Simulation summary

| Crystal | Case | Theory | Remark | Result |
|---|---|---|---|---|
| reaction Zn(C2H5)(hfac)* → Zn(hfac)* + C2H5* on Ru(0001) | hfac: hexafluoroacetylacetonate | harmonic transition-state theory on optB88-vdW//rev-vdW-DF2 | the same calculation in rev-vdW-DF2 missed its lab check on barriers; no saddle, as the path falls straight to the products | 200 °C forward rate constant, log10(k/s⁻¹) 8.5; 300 °C forward rate constant, log10(k/s⁻¹) 9.0; 400 °C forward rate constant, log10(k/s⁻¹) 9.4; 300 °C reverse rate constant per site at unit coverages, log10(k/s⁻¹) 7.6; log10 of the reaction probability per incident gas molecule at 300 °C 0.0 |
| transfer of the N(CH3)2 ligand from adsorbed Mo(N(CH3)2) to the Mo(110) surface, giving Mo* and N(CH3)2* | - | harmonic transition-state theory on RPBE//rev-vdW-DF2 | - | 200 °C forward rate constant, log10(k/s⁻¹) 7.1; 300 °C forward rate constant, log10(k/s⁻¹) 8.1; 400 °C forward rate constant, log10(k/s⁻¹) 8.8; 300 °C reverse rate constant per site at unit coverages, log10(k/s⁻¹) 7.2 |